Simulation summary

crystal, system, method, remark, result
unsupported (101) nanosheet comprising 6 cationic layers of t-Hf₀.₅Zr₀.₅O₂ (P42/nmc), "hkl in the 3.6 × 3.6 × 5.2 Å setting, alternating-plane Hf/Zr ordering, unpassivated, 2 Y-substituted Hf sites and 1 O vacancy per 45 Å² cell, dopants in the second cation layer", r2SCAN+rVV10, not checked against measurements, mean doping-induced bond-vector change in cation layer 1 from the dopant-side face 0.52 Å; mean doping-induced bond-vector change in cation layer 2 from the dopant-side face 0.32 Å; mean doping-induced bond-vector change in cation layer 3 from the dopant-side face 0.11 Å; mean doping-induced bond-vector change in cation layer 4 from the dopant-side face 0.06 Å; mean doping-induced bond-vector change in cation layer 5 from the dopant-side face 0.03 Å; mean doping-induced bond-vector change in cation layer 6 from the dopant-side face 0.02 Å
"free-standing TiO₂(110) thin film (rutile, P42/mnm, 6 cation layers)", "2 × 1 lateral supercell, no passivation, Zn_Ti ×1 and V_O ×1 per 38 Å² cell, dopants in the outermost cation plane", r2SCAN+rVV10, not checked against measurements, mean doping-induced bond-vector change in cation layer 1 from the dopant-side face 0.44 Å; mean doping-induced bond-vector change in cation layer 2 from the dopant-side face 0.14 Å; mean doping-induced bond-vector change in cation layer 3 from the dopant-side face 0.08 Å; mean doping-induced bond-vector change in cation layer 4 from the dopant-side face 0.04 Å; mean doping-induced bond-vector change in cation layer 5 from the dopant-side face 0.02 Å; mean doping-induced bond-vector change in cation layer 6 from the dopant-side face 0.01 Å
a free-standing (-111) film of 6 cation layers cut from monoclinic (P21/c) ZrO2, "bare, doped with 1 Nb for Zr and 1 N for O per 44 Å² cell, dopants in the outermost cation layer", r2SCAN+rVV10, not checked against measurements, mean doping-induced bond-vector change in cation layer 1 from the dopant-side face 0.10 Å; mean doping-induced bond-vector change in cation layer 2 from the dopant-side face 0.04 Å; mean doping-induced bond-vector change in cation layer 3 from the dopant-side face 0.02 Å; mean doping-induced bond-vector change in cation layer 4 from the dopant-side face 0.01 Å; mean doping-induced bond-vector change in cation layer 5 from the dopant-side face 0.01 Å; mean doping-induced bond-vector change in cation layer 6 from the dopant-side face 0.01 Å
free-standing (0001)-cut membrane of corundum-structured Al₂O₃ (R3̄c) comprising 7 cationic layers, "bare (2×2) cell, 1 Ga_Al per 78 Å², dopants in the cation layer beneath the outermost one, indexed on a 4.8 × 4.8 × 13.0 Å cell", r2SCAN+rVV10, not checked against measurements, mean doping-induced bond-vector change in cation layer 1 from the dopant-side face 0.03 Å; mean doping-induced bond-vector change in cation layer 2 from the dopant-side face 0.02 Å; mean doping-induced bond-vector change in cation layer 3 from the dopant-side face 0.01 Å; mean doping-induced bond-vector change in cation layer 4 from the dopant-side face 0.00 Å; mean doping-induced bond-vector change in cation layer 5 from the dopant-side face 0.00 Å; mean doping-induced bond-vector change in cation layer 6 from the dopant-side face 0.00 Å
free-standing (001) slab of polar orthorhombic (Pca21) ZrO₂ with 6 cation layers, "P ∥ c, 1×2 supercell of area 53 Å², 2 OH⁻/H⁺ adsorbate pairs on the +/− polar faces, 2 Dy on Zr sites plus 1 V_O, dopants in the first cation layer at the − face", r2SCAN+rVV10, not checked against measurements, "layer-resolved mean bond-vector change on doping, cation layer 1 from the positive polar surface 0.01 Å; layer-resolved mean bond-vector change on doping, cation layer 2 from the positive polar surface 0.01 Å; layer-resolved mean bond-vector change on doping, cation layer 3 from the positive polar surface 0.02 Å; layer-resolved mean bond-vector change on doping, cation layer 4 from the positive polar surface 0.06 Å; layer-resolved mean bond-vector change on doping, cation layer 5 from the positive polar surface 0.23 Å; layer-resolved mean bond-vector change on doping, cation layer 6 from the positive polar surface 0.73 Å"
"m-Hf₀.₅Zr₀.₅O₂ (1̄11) slab in vacuum (P21/c, 6 cation layers)", "Hf and Zr in alternate planes, bare, 2 Nd on Hf sites and 1 O vacancy per 44 Å² cell, dopants in the outermost cation layer", r2SCAN+rVV10, not checked against measurements, mean doping-induced bond-vector change in cation layer 1 from the dopant-side face 0.52 Å; mean doping-induced bond-vector change in cation layer 2 from the dopant-side face 0.08 Å; mean doping-induced bond-vector change in cation layer 3 from the dopant-side face 0.02 Å; mean doping-induced bond-vector change in cation layer 4 from the dopant-side face 0.01 Å; mean doping-induced bond-vector change in cation layer 5 from the dopant-side face 0.00 Å; mean doping-induced bond-vector change in cation layer 6 from the dopant-side face 0.00 Å
"m-Hf₀.₅Zr₀.₅O₂ (1̄11) slab in vacuum (P21/c, 6 cation layers)", "Hf/Zr planar ordering, bare, 2 Sm_Hf and 1 V_O per 44 Å² cell, dopants in the central layers", r2SCAN+rVV10, not checked against measurements, dopant-induced mean bond-vector change of cation layer 1 (counted from each surface and averaged over both faces) 0.10 Å; dopant-induced mean bond-vector change of cation layer 2 (counted from each surface and averaged over both faces) 0.14 Å; dopant-induced mean bond-vector change of cation layer 3 (counted from each surface and averaged over both faces) 0.30 Å
free-standing (100) slab of polar orthorhombic (Pca21) HfO₂ with 6 cation layers, "polar along c, bare 1×2 cell, Ti-doped (1 Ti for Hf per 51 Å² cell), dopants in the innermost layers", r2SCAN+rVV10, not checked against measurements; the doped film is only metastable, dopant-induced mean bond-vector change of cation layer 1 (counted from each surface and averaged over both faces) 0.04 Å; dopant-induced mean bond-vector change of cation layer 2 (counted from each surface and averaged over both faces) 0.08 Å; dopant-induced mean bond-vector change of cation layer 3 (counted from each surface and averaged over both faces) 0.11 Å
"free-standing TiO₂(110) thin film (rutile, P42/mnm, 6 cation layers)", "2 × 1 lateral supercell, no passivation, Ca_Ti ×1 and V_O ×1 per 38 Å² cell, dopants in the outermost cation plane", r2SCAN+rVV10, not checked against measurements, mean doping-induced bond-vector change in cation layer 1 from the dopant-side face 1.12 Å; mean doping-induced bond-vector change in cation layer 2 from the dopant-side face 0.17 Å; mean doping-induced bond-vector change in cation layer 3 from the dopant-side face 0.06 Å; mean doping-induced bond-vector change in cation layer 4 from the dopant-side face 0.03 Å; mean doping-induced bond-vector change in cation layer 5 from the dopant-side face 0.02 Å; mean doping-induced bond-vector change in cation layer 6 from the dopant-side face 0.01 Å
free-standing (111) slab of polar orthorhombic (Pca21) Hf₀.₅Zr₀.₅O₂ with 6 cation layers, "polar axis c, Hf and Zr in alternate planes, 1×2 cell, with 2 × (OH⁻ added on the positive face and H⁺ added on the negative face), doped with 1 Si for Hf per 91 Å² cell, dopants in the outermost cation layer at the polarization's negative face", r2SCAN+rVV10, not checked against measurements, "layer-resolved mean bond-vector change on doping, cation layer 1 from the positive polar surface 0.00 Å; layer-resolved mean bond-vector change on doping, cation layer 2 from the positive polar surface 0.00 Å; layer-resolved mean bond-vector change on doping, cation layer 3 from the positive polar surface 0.01 Å; layer-resolved mean bond-vector change on doping, cation layer 4 from the positive polar surface 0.02 Å; layer-resolved mean bond-vector change on doping, cation layer 5 from the positive polar surface 0.10 Å; layer-resolved mean bond-vector change on doping, cation layer 6 from the positive polar surface 0.29 Å"
"m-ZrO₂ (1̄11) slab in vacuum (P21/c, 6 cation layers)", "bare, 1 Hf substituting Zr per 44 Å² of cell area, dopants in the subsurface cation layer", r2SCAN+rVV10, not checked against measurements, mean doping-induced bond-vector change in cation layer 1 from the dopant-side face 0.01 Å; mean doping-induced bond-vector change in cation layer 2 from the dopant-side face 0.01 Å; mean doping-induced bond-vector change in cation layer 3 from the dopant-side face 0.01 Å; mean doping-induced bond-vector change in cation layer 4 from the dopant-side face 0.01 Å; mean doping-induced bond-vector change in cation layer 5 from the dopant-side face 0.01 Å; mean doping-induced bond-vector change in cation layer 6 from the dopant-side face 0.01 Å
"m-HfO₂ (111) slab in vacuum (P21/c, 6 cation layers)", "bare, Si_Hf doping, 1 per 49 Å² cell, dopants in the middle of the film", r2SCAN+rVV10, not checked against measurements, dopant-induced mean bond-vector change of cation layer 1 (counted from each surface and averaged over both faces) 0.04 Å; dopant-induced mean bond-vector change of cation layer 2 (counted from each surface and averaged over both faces) 0.08 Å; dopant-induced mean bond-vector change of cation layer 3 (counted from each surface and averaged over both faces) 0.22 Å